DFT results

With vdW-DF2, we obtain for a (110) film of SrMgLaIn (about 14 Å thick, with Hg for the outermost In) a work function of 3.31 eV.
Calculations on the (11-20) surface plane of rhombohedral tantalum nickel silicide (TaNiSi) [R-3m] (film thickness 5.8 Å) with DFT (PBEsol) yield a specific surface energy of 2.31 J/m2.
Calculations on a Co-for-Ga substitution (Co_Ga) in Mo2GaC MAX phase (1/8 substitution) with DFT (PBEsol) yield a density of states within about 0.4 eV of the Fermi energy of 0.638 states/eV per atom, a spin polarization P close to the Fermi level of -10.61 %, a total spin magnetic moment of the cell of 2.222 μ_B and a maximum site-projected spin moment of 1.580 μ_B.
With hybrid DFT (HSE06), we obtain for the (110) surface plane of tetragonal Mg3TiNi4 intermetallic [P4/mmm] (film thickness 6.3 Å) a work function of 4.09 eV.